Q: What does r²SCAN give for cubic TaMoNiAl (space group F-43m, No. 216) (remark: doubtful: the average over energy may be far from the value at the Fermi level itself, and can even change the other way)?
A: The electronic density of states near the Fermi level (within about 0.4 eV) is 0.566 states/eV per atom.

Q: What does PET-OMAD-S+D3(BJ) (machine-learned potential) give for Hg3Te2S (space group C2)?
A: The incompressibility is 34 GPa.

Task: estimate the MS-PBEl result for the (001) surface of Sr2CaAu (space group Pnma) (10.7 Å film).
Answer: work function φ 2.44 eV

Q: What does LDA give for neutral O in an interstitial position (O_i) in orthorhombic Mg2Rh (space group Cmcm, No. 63) (periodic cell with 36 atoms)?
A: The electronic density of states near the Fermi level (within about 0.4 eV) is 0.310 states/eV per atom.

Task: estimate the r²SCAN result for monoclinic CaTiP2O8 (space group C2/m, No. 12).
Answer: calculated widest DOS gap near the Fermi level EF 2.767 eV and calculated electronic gap between occupied and empty levels 2.767 eV

Q: What does r2SCAN+SOC give for a (11-20)-oriented surface of rhombohedral SrCu (space group R-3m, No. 166) (slab thickness = 6.4 Å)?
A: The work function φ is 2.87 eV.

Q: What does HISS+SOC give for a (100)-oriented surface of tetragonal TaGeSb (space group P4/nmm, No. 129) (slab thickness = 9.3 Å)?
A: The calculated Eg is 0.00 eV.

Q: What does vdW-DF3-opt1 give for a thin (110)-oriented layer of YZrZn2 (film thickness ~7 Å, plane indexed on the ordered lattice, La replacing the outermost Y atoms)?
A: The work function φ is 3.30 eV.

Q: What does r²SCAN give for trigonal BaFeS2O8 (space group P-3, No. 147)?
A: The unit cell dimension a is 5.059 angstrom and the lattice constant c is 7.434 angstrom.

Q: What does r2SCAN+D4+SOC give for a neutral Rb-on-K antisite in Rb2KAu3Bi2 (space group R-3m) (32-atom cell, from the pure elements) (remark: doubtful: it includes the strain energy of another functional's geometry)?
A: The E_form is -0.16 eV.

Q: What does PBEsol+DMFT give for a neutral S monovacancy (v_S) (3-fold site) in hexagonal Na2NbVS4 (space group P-6m2, No. 187) (periodic cell with 32 atoms) (remark: doubtful: a label or description may not fit the structure that was computed)?
A: The largest screened d-shell local moment in the paramagnetic phase is 1.952 Bohr magnetons and the largest instantaneous d-shell magnetic moment is 2.504 Bohr magnetons.

Q: What does PBEsol give for neutral antisite Sr on the Ca sublattice (SrCa) (3-fold site) in triclinic Sr2Ca3Zn2 (space group P-1, No. 2) (vs. pure elements, 35 atoms/cell)?
A: The E_form is 0.12 eV.

Task: estimate the r²SCAN result for the neutral Sn self-interstitial (Sn_i) in cubic Sc6Sn2N (space group Fm-3m, No. 225) (periodic cell with 36 atoms).
Answer: maximum host-atom displacement 1.290 angstrom

Q: What does rSCAN give for a neutral Si monovacancy (VSi) (site 3 of 7) in orthorhombic Sn5Si7 (space group Pmm2, No. 25) (24-atom cell, Sn-rich growth conditions) (remark: doubtful: it includes the strain energy of another functional's geometry)?
A: The E_form is 2.65 eV.

Task: estimate the r²SCAN result for a (10-10)-oriented surface of hexagonal Mg6La2Ge3 (space group P-62m, No. 189) (slab thickness = 21.3 Å).
Answer: E_surf 1.02 J/m^2

Task: estimate the HSE06 result for the (001) surface of KAl2NbO6 (space group C2/c) (11.3 Å film).
Answer: calculated Eg 3.84 eV